Bi2W3O12 [No. 14] by HSE06, of the electrons alone, at long wavelengths => birefringence magnitude 0.085, refractive index 2.086
CdZn2Se3 [No. 9] by r²SCAN+rVV10 => maximum directional lattice thermal conductivity at 300 K from the Boltzmann transport equation with r2SCAN 6.28 W/m-K